Within r2SCAN+rVV10, Zn3Al2Te6 in R3 is found to have a DFT (r2SCAN+rVV10) work of adhesion to the silver (111) surface of 1.09 J/m^2 and a ratio of work of adhesion to work of cohesion for the interface with Ag(111) (DFT, r2SCAN+rVV10) of 0.46.

Within r2SCAN+rVV10, CuCdAlTe3 in Cm is found to have a DFT (r2SCAN+rVV10) work of adhesion to the silver (111) surface of 0.95 J/m^2 and a ratio of work of adhesion to work of cohesion for the interface with Ag(111) (DFT, r2SCAN+rVV10) of 0.40.

Within r2SCAN+rVV10, Ba2TiS4 in Pnma is found to have a DFT (r2SCAN+rVV10) work of adhesion to the silver (111) surface of 0.65 J/m^2.

Within r2SCAN+rVV10, AlGeTe3 in P-31m is found to have a DFT (r2SCAN+rVV10) work of adhesion to the silver (111) surface of 0.83 J/m^2.

Within r2SCAN+rVV10, Cd2Ge2As3P in C2 (partner: Ag(111), face: (1 0 1)) is found to have a DFT (r2SCAN+rVV10) work of adhesion to the silver (111) surface of 1.33 J/m^2.

Hf3SnO8 in P-1 (partner: Ag(111), face: (1 1 0)) was studied in r2SCAN+rVV10, where its DFT (r2SCAN+rVV10) work of adhesion to the silver (111) surface equals 0.90 J/m^2, its ratio of work of adhesion to work of cohesion for the interface with Ag(111) (DFT, r2SCAN+rVV10) equals 0.38 and its interfacial energy γ with the silver (111) surface calculated using r2SCAN+rVV10 equals 2.18 J/m^2.

Within r2SCAN+rVV10, MgCrO4 in Cmcm (partner: Ag(111), face: (1 1 2)) is found to have a DFT (r2SCAN+rVV10) work of adhesion to the silver (111) surface of 0.67 J/m^2, a ratio of work of adhesion to work of cohesion for the interface with Ag(111) (DFT, r2SCAN+rVV10) of 0.28 and an interfacial energy γ with the silver (111) surface calculated using r2SCAN+rVV10 of 1.21 J/m^2.

Within r2SCAN+rVV10, CaC2S2O6F6 in R-3 is found to have a DFT (r2SCAN+rVV10) work of adhesion to the silver (111) surface of 0.19 J/m^2.

Within r2SCAN+rVV10, Mg2PN3 in Cmc2_1 is found to have a DFT (r2SCAN+rVV10) work of adhesion to the silver (111) surface of 1.15 J/m^2.

ZnC2O4 in P2_1/c was studied in r2SCAN+rVV10, where its DFT (r2SCAN+rVV10) work of adhesion to the silver (111) surface equals 0.31 J/m^2, its interfacial energy γ with the silver (111) surface calculated using r2SCAN+rVV10 equals 1.30 J/m^2 and its ratio of work of adhesion to work of cohesion for the interface with Ag(111) (DFT, r2SCAN+rVV10) equals 0.13.

Within r2SCAN+rVV10, chalcopyrite MgSnAs2 in I-42d is found to have a DFT (r2SCAN+rVV10) work of adhesion to the silver (111) surface of 1.25 J/m^2.

Within r2SCAN+rVV10, Ca2(O2)F2 in C2/m is found to have a DFT (r2SCAN+rVV10) work of adhesion to the silver (111) surface of 0.41 J/m^2, an interfacial energy γ with the silver (111) surface calculated using r2SCAN+rVV10 of 1.33 J/m^2 and a ratio of work of adhesion to work of cohesion for the interface with Ag(111) (DFT, r2SCAN+rVV10) of 0.18.

Within r2SCAN+rVV10, orthorhombic Cu2CdGeS4 is found to have a DFT (r2SCAN+rVV10) work of adhesion to the silver (111) surface of 0.78 J/m^2, an interfacial energy γ with the silver (111) surface calculated using r2SCAN+rVV10 of 0.78 J/m^2 and a ratio of work of adhesion to work of cohesion for the interface with Ag(111) (DFT, r2SCAN+rVV10) of 0.33.

Within r2SCAN+rVV10, Y3AlO6 in Cmc2_1 is found to have a DFT (r2SCAN+rVV10) work of adhesion to the silver (111) surface of 0.79 J/m^2, an interfacial energy γ with the silver (111) surface calculated using r2SCAN+rVV10 of 1.72 J/m^2 and a ratio of work of adhesion to work of cohesion for the interface with Ag(111) (DFT, r2SCAN+rVV10) of 0.33.

CaF2 in Pnma was studied in r2SCAN+rVV10, where its DFT (r2SCAN+rVV10) work of adhesion to the silver (111) surface equals 0.50 J/m^2.